Calculations on polar orthorhombic (Pca21) HfO2 with Al on 3.12% of the cation sites and F on 1.56% of the anion sites (stress-free, one quasi-random Hf31AlO63F cell, uniform polarization reversal with the polar and spacer layers swapping roles) with DFT-LDA (remark: not checked against measurements) yield a ferroelectric switching barrier of 117.5 meV per formula unit, an energy of the switched state relative to the initial state, with the dopant sites unchanged of 15.5 meV per formula unit and a spontaneous polarisation along c, taken as half the switched charge of 53.5 μC/cm2.
Calculations on polar orthorhombic HfO$_{2}$ (space group Pca2_1) with 3.12% of the cations replaced by La and 3.12% by Ta (mechanically free, single SQS configuration Hf$_{30}$LaTaO$_{64}$, uniform polarization flip, spacer layers turn polar and polar layers turn into spacers) with DFT (r2SCAN) (remark: not checked against measurements; another path to the same state is lower) yield a ferroelectric switching barrier of 52.8 meV per formula unit.
Calculations on Hf$_{0.5}$Zr$_{0.5}$O$_{2}$:(Gd,F) in the polar Pca2₁ phase, 3.12% cation-site Gd and 1.56% anion-site F (unstressed, one Zr$_{16}$Hf$_{15}$GdO$_{63}$F SQS, uniform polarization inversion, SA-type oxygen displacement across the cation planes, Pbcm structure on the path) with r2SCAN+rVV10 (remark: not checked against measurements) yield a ferroelectric switching barrier of 143.3 meV per formula unit, an energy of the switched state relative to the initial state, with the dopant sites unchanged of 0.5 meV per formula unit and a spontaneous polarisation along c, taken as half the switched charge of 66.0 μC/cm2.
Calculations on 6.25% Ce-substituted polar orthorhombic ZrO$_{2}$ (Pca21) with layer-by-layer dopant filling of adjacent cation planes normal to b (zero stress, Zr$_{30}$Ce$_{2}$O$_{64}$ supercell, lowest-energy unconstrained polarization switching path found for 32 formula units) with HSE06 on r2SCAN+rVV10 geometries (remark: not checked against measurements; its saddle is one of uniform reversal) yield a ferroelectric switching barrier of 30.9 meV per formula unit.
With DFT-LDA, we obtain for wurtzite GaN with Dy on 8.33% of the cation sites (stress-free, one quasi-random Ga44Dy4N48 cell, lowest unconstrained path found for polarization reversal in 48 formula units) (remark: not checked against measurements) a ferroelectric switching barrier of 103.1 meV per formula unit.
Calculations on wurtzite-type AlN with scandium substituted on 33.3% of the cation sites ((0001) film with ε$_{xx}$ = ε$_{yy}$ = 0% in the film plane, one Al$_{32}$Sc$_{16}$N$_{48}$ SQS supercell, all dipoles reversed together via the layered hexagonal structure) with HSE06 on r2SCAN+rVV10 geometries (remark: not checked against measurements) yield a ferroelectric switching barrier of 227.4 meV per formula unit.
With r2SCAN+rVV10, we obtain for polar orthorhombic ZrO$_{2}$ (space group Pca2_1) with 6.25% of the cations replaced by In and 6.25% by Nb (zero stress, one Zr$_{28}$In$_{2}$Nb$_{2}$O$_{64}$ SQS supercell, coherent switching path through the t-phase) (remark: not checked against measurements) a ferroelectric switching barrier of 37.6 meV per formula unit, an energy of the switched state relative to the initial state, with the dopant sites unchanged of -0.9 meV per formula unit and a spontaneous polarisation along c, taken as half the switched charge of 53.6 μC/cm2.
Calculations on ZrO$_{2}$:(Al,F) in the polar Pca2₁ phase, 12.5% cation-site Al and 6.25% anion-site F (zero stress, one Zr$_{28}$Al$_{4}$O$_{60}$F$_{4}$ SQS supercell, coherent switching path through the t-phase) with DFT-LDA (remark: not checked against measurements; the polar phase is strongly distorted; a more distorted form of the stress-free polar phase is lower) yield a ferroelectric switching barrier of 31.1 meV per formula unit, an energy of the switched state relative to the initial state, with the dopant sites unchanged of 27.8 meV per formula unit and a spontaneous polarisation along c, taken as half the switched charge of 35.7 μC/cm2.
Calculations on polar orthorhombic (Pca21) ZrO2 with Y on 6.25% of the cation sites and Ta on 6.25% of the cation sites ((001) film at +2% biaxial strain, one quasi-random Zr28Y2Ta2O64 cell, uniform polarization reversal with the polar and spacer layers swapping roles) with DFT (PBEsol) (remark: not checked against measurements) yield a ferroelectric switching barrier of 12.2 meV per formula unit, an energy of the switched state relative to the initial state, with the dopant sites unchanged of -2.0 meV per formula unit and a spontaneous polarisation along c, taken as half the switched charge of 45.7 μC/cm2.
Calculations on polar orthorhombic (Pca21) HfO$_{2}$ with In on 12.5% of the cation sites and compensating vacancies on 3.12% of the O sites (mechanically free, single SQS configuration Hf$_{28}$In$_{4}$O$_{62}$, uniform polarization flip, spacer layers turn polar and polar layers turn into spacers) with DFT (r2SCAN) (remark: not checked against measurements) yield a ferroelectric switching barrier of 67.4 meV per formula unit, an energy of the switched state relative to the initial state, with the dopant sites unchanged of 23.3 meV per formula unit and a spontaneous polarisation along c, taken as half the switched charge of 43.2 μC/cm2.
With DFT (PBEsol), we obtain for wurtzite-type AlN with yttrium substituted on 8.33% of the cation sites (zero stress, single Al$_{44}$Y$_{4}$N$_{48}$ SQS, lowest-energy unconstrained switching path found, 48 f.u. reversed) (remark: not checked against measurements) a ferroelectric switching barrier of 73.4 meV per formula unit.
Calculations on polar orthorhombic (Pca21) ZrO$_{2}$ with Mg on 3.12% of the cation sites and compensating vacancies on 1.56% of the O sites (-1% biaxially strained (001) film, disorder represented by a single Zr$_{31}$MgO$_{63}$ SQS, concerted polarization flip along the tetragonal pathway) with HSE06 on r2SCAN+rVV10 geometries (remark: not checked against measurements) yield a ferroelectric switching barrier of 31.6 meV per formula unit.
Calculations on polar orthorhombic (Pca21) HfO$_{2}$ with Co on 6.25% of the cation sites and compensating vacancies on 3.12% of the O sites (unstressed, one Hf$_{30}$Co$_{2}$O$_{62}$ SQS, uniform polarization inversion, SA-type oxygen displacement across the cation planes, Pbcm structure on the path) with DFT (r2SCAN) (remark: not checked against measurements) yield a ferroelectric switching barrier of 158.5 meV per formula unit, an energy of the switched state relative to the initial state, with the dopant sites unchanged of 0.1 meV per formula unit and a spontaneous polarisation along c, taken as half the switched charge of 66.8 μC/cm2.
With DFT-LDA, we obtain for wurtzite-type GaN with boron substituted on 16.7% of the cation sites ((0001) thin film, +3% epitaxial strain, one Ga$_{40}$B$_{8}$N$_{48}$ SQS supercell, lowest unconstrained path found for ferroelectric switching of 48 f.u.) (remark: not checked against measurements) a ferroelectric switching barrier of 105.2 meV per formula unit.
With HSE06 on r2SCAN+rVV10 geometries, we obtain for wz-GaN:Zn,Hf with 25% Zn and 25% Hf as percentages of all cation sites (zero stress, single Ga$_{24}$Zn$_{12}$Hf$_{12}$N$_{48}$ SQS, lowest-energy unconstrained switching path found, 48 f.u. reversed) (remark: not checked against measurements) a ferroelectric switching barrier of 68.6 meV per formula unit.
With HSE06 on r2SCAN+rVV10 geometries, we obtain for wz-GaN:Zn,Hf with 8.33% Zn and 8.33% Hf as percentages of all cation sites (zero stress, single Ga$_{40}$Zn$_{4}$Hf$_{4}$N$_{48}$ SQS, lowest-energy unconstrained switching path found, 48 f.u. reversed) (remark: not checked against measurements) a ferroelectric switching barrier of 93.0 meV per formula unit.
Calculations on the polar Pca2₁ phase of HfO$_{2}$ with 6.25 cat.% Ce ((111) film with ε$_{xx}$ = ε$_{yy}$ = +2% in the film plane, one Hf$_{30}$Ce$_{2}$O$_{64}$ SQS supercell, homogeneous reversal via space group Pbcm, O atoms traversing the cation planes) with DFT-LDA (remark: not checked against measurements) yield a ferroelectric switching barrier of 176.4 meV per formula unit, an energy of the switched state relative to the initial state, with the dopant sites unchanged of -6.5 meV per formula unit and a spontaneous polarisation along c, taken as half the switched charge of 71.9 μC/cm2.
With DFT (r2SCAN), we obtain for wurtzite-type GaN with indium substituted on 33.3% of the cation sites ((0001) film with ε$_{xx}$ = ε$_{yy}$ = -2% in the film plane, one Ga$_{32}$In$_{16}$N$_{48}$ SQS supercell, all dipoles reversed together via the layered hexagonal structure) (remark: not checked against measurements) a ferroelectric switching barrier of 586.9 meV per formula unit, an energy of the switched state relative to the initial state, with the dopant sites unchanged of 0.2 meV per formula unit and a spontaneous polarisation along c, taken as half the switched charge of 131.7 μC/cm2.
With HSE06 on r2SCAN+rVV10 geometries, we obtain for Pca2₁ Hf$_{0.5}$Zr$_{0.5}$O$_{2}$ ((111) thin film, in-plane biaxial strain +1%, one Hf$_{16}$Zr$_{16}$O$_{64}$ quasirandom supercell, homogeneous ferroelectric switching along the polar/spacer layer-exchange path) (remark: not checked against measurements; may be too low, as this method's own top may lie elsewhere; another path to the same state is lower) a ferroelectric switching barrier of 46.8 meV per formula unit.
With DFT (r2SCAN), we obtain for wurtzite-type Al$_{0.75}$Sc$_{0.25}$N with lanthanum substituted on 8.33% of the cation sites ((0001) thin film, +2% epitaxial strain, one Al$_{32}$Sc$_{12}$La$_{4}$N$_{48}$ SQS supercell, lowest unconstrained path found for ferroelectric switching of 48 f.u.) (remark: not checked against measurements) a ferroelectric switching barrier of 48.3 meV per formula unit.
With r2SCAN+rVV10, we obtain for polar orthorhombic (Pca21) Hf0.5Zr0.5O2 with Mg on 3.12% of the cation sites and compensating vacancies on 1.56% of the O sites ((001) film at 0% biaxial strain, one quasi-random Zr16Hf15MgO63 cell, uniform polarization reversal through the tetragonal structure) (remark: not checked against measurements) a ferroelectric switching barrier of 51.3 meV per formula unit, an energy of the switched state relative to the initial state, with the dopant sites unchanged of 10.5 meV per formula unit and a spontaneous polarisation along c, taken as half the switched charge of 49.7 μC/cm2.
Calculations on polar orthorhombic ZrO$_{2}$ (space group Pca2_1) with 3.12% of the cations replaced by Lu and 3.12% by Nb (mechanically free, single SQS configuration Zr$_{30}$LuNbO$_{64}$, uniform polarization flip, spacer layers turn polar and polar layers turn into spacers) with DFT (PBEsol) (remark: not checked against measurements; another path to the same state is lower) yield a ferroelectric switching barrier of 102.5 meV per formula unit.
With HSE06 on r2SCAN+rVV10 geometries, we obtain for polar orthorhombic HfO$_{2}$ (space group Pca2_1) with 12.5% of the cations replaced by La and 12.5% by Ta (zero stress, one Hf$_{24}$La$_{4}$Ta$_{4}$O$_{64}$ SQS supercell, coherent switching path through the t-phase) (remark: not checked against measurements; the polar phase is strongly distorted; the tetragonal structure is no minimum here, so the path may pass by others) a ferroelectric switching barrier of 33.3 meV per formula unit.
Calculations on polar orthorhombic (Pca21) ZrO$_{2}$ with Y on 6.25% of the cation sites and compensating vacancies on 1.56% of the O sites (mechanically free, single SQS configuration Zr$_{30}$Y$_{2}$O$_{63}$, uniform polarization flip, spacer layers turn polar and polar layers turn into spacers) with DFT (r2SCAN) (remark: not checked against measurements) yield a ferroelectric switching barrier of 32.4 meV per formula unit, an energy of the switched state relative to the initial state, with the dopant sites unchanged of 15.6 meV per formula unit and a spontaneous polarisation along c, taken as half the switched charge of 45.5 μC/cm2.
Calculations on Gd–Ga co-doped polar o-phase Hf$_{0.5}$Zr$_{0.5}$O$_{2}$ (Pca2_1) with Gd on 3.12% and Ga on 3.12% of cation sites, compensated by vacancies on 1.56% of O sites (zero stress, one Hf$_{15}$Zr$_{15}$GdGaO$_{63}$ SQS supercell, coherent switching path through the t-phase) with DFT (r2SCAN) (remark: not checked against measurements) yield a ferroelectric switching barrier of 38.6 meV per formula unit, an energy of the switched state relative to the initial state, with the dopant sites unchanged of 20.3 meV per formula unit and a spontaneous polarisation along c, taken as half the switched charge of 45.7 μC/cm2.
With DFT (r2SCAN), we obtain for wurtzite GaN with Lu on 8.33% of the cation sites ((0001) film at +3% biaxial strain, one quasi-random Ga44Lu4N48 cell, uniform polarization reversal through the layered hexagonal structure) (remark: not checked against measurements) a ferroelectric switching barrier of 378.1 meV per formula unit, an energy of the switched state relative to the initial state, with the dopant sites unchanged of 0.1 meV per formula unit and a spontaneous polarisation along c, taken as half the switched charge of 116.7 μC/cm2.
Calculations on the polar Pca2₁ phase of ZrO$_{2}$ with 6.25 cat.% Ti (zero stress, single Zr$_{30}$Ti$_{2}$O$_{64}$ SQS, lowest-energy unconstrained switching path found, 32 f.u. reversed) with DFT (r2SCAN) (remark: not checked against measurements; the saddle is unconfirmed) yield a ferroelectric switching barrier of 26.1 meV per formula unit.
With r2SCAN+rVV10, we obtain for polar orthorhombic (Pca2_1) HfO$_{2}$, Zr on 50% of cation sites, dopants filling adjacent cation planes in turn, planes normal to the polar phase's c axis (zero stress, Hf$_{16}$Zr$_{16}$O$_{64}$ supercell, lowest-energy unconstrained polarization switching path found for 32 formula units) (remark: not checked against measurements) a ferroelectric switching barrier of 56.7 meV per formula unit.
Calculations on wurtzite GaN with Gd on 16.7% of the cation sites ((0001) film at 0% biaxial strain, one quasi-random Ga40Gd8N48 cell, lowest unconstrained path found for polarization reversal in 48 formula units) with DFT (PBEsol) (remark: not checked against measurements) yield a ferroelectric switching barrier of 88.1 meV per formula unit.
With DFT-LDA, we obtain for Mg,O-codoped wurtzite AlN with 2.08% of the cation sites occupied by Mg and 2.08% of the anion sites by O (stress-free, single Al$_{47}$MgN$_{47}$O special quasirandom structure, collective polarization reversal through the hexagonal-BN-like intermediate) (remark: not checked against measurements) a ferroelectric switching barrier of 182.1 meV per formula unit and an energy of the switched state relative to the initial state, with the dopant sites unchanged of 0.0 meV per formula unit.
With HSE06 on r2SCAN+rVV10 geometries, we obtain for the polar Pca2₁ phase of Hf$_{0.5}$Zr$_{0.5}$O$_{2}$ with 6.25 cat.% Ge ((111) film with ε$_{xx}$ = ε$_{yy}$ = +2% in the film plane, one Hf$_{15}$Zr$_{15}$Ge$_{2}$O$_{64}$ SQS supercell, homogeneous reversal via space group Pbcm, O atoms traversing the cation planes) (remark: not checked against measurements) a ferroelectric switching barrier of 227.9 meV per formula unit.
Calculations on wurtzite-type AlN with boron substituted on 4.17% of the cation sites ((0001) thin film, -2% epitaxial strain, one Al$_{46}$B$_{2}$N$_{48}$ SQS supercell, lowest unconstrained path found for ferroelectric switching of 48 f.u.) with HSE06 on r2SCAN+rVV10 geometries (remark: not checked against measurements) yield a ferroelectric switching barrier of 91.5 meV per formula unit.